Calculated properties

[DFT-PBE] Rb3Ta2AsS11 [Cc]: lattice constant a = 14.780 Å, lattice constant b = 13.473 Å, lattice constant c = 9.889 Å, cell angle β = 97.81 degrees